DFT results

amorphous InGaZnO4, O atom (bonded to 1 In, 1 Ga and 2 Zn at 1.97 to 2.21 Å), defect-free, quenched sample 6
functional: LAK on r2SCAN geometries
remark: such values missed their lab check; a learned potential made the glass
¹⁷O quadrupole coupling constant (C_Q): 1.40 MHz

formation of Al(CH3CH(CH2)CH3)2Br* and TaBr4* from Al(CH3CH(CH2)CH3)2* and TaBr5* on the Al termination of Al3Ta(110)
functional: harmonic transition-state theory on rev-vdW-DF2
remark: this method missed its lab check on barriers
log10(k_rev/s⁻¹) at 300 °C, per site at unit coverages: 0.9